First-principles data

| Crystal | System | Theory | Remark | Initial-state Ga 1s binding-energy shift (relative to its element's mean in the defect-free film) [eV] | Initial-state Ga 1s binding-energy shift (relative to the same atom without the defect) [eV] |
|---|---|---|---|---|---|
| amorphous InGaZnO4 of low density (5.24 g/cm³) | Ga atom (bonded to 4 O; 2.80 Å from the defect) at an O vacancy holding one H (charge -1; as H on metal; the missing O was bonded to 2 Ga and 2 Zn; nearest metals Ga at 1.8 Å, Zn at 2.5 Å, Ga at 2.9 Å, In at 3.3 Å and Zn at 3.5 Å) | DFT-r2SCAN | not checked against measurements; a learned potential made the glass; it may ionize in a larger cell; metals trap two of the electrons, and in HSE06 such forms are almost never as stable as charge +1; includes a lasting rearrangement of the glass; without the cell's charged background, about 0.2 eV higher per unit of positive charge; with the core hole its sign may differ | 0.17 | 0.17 |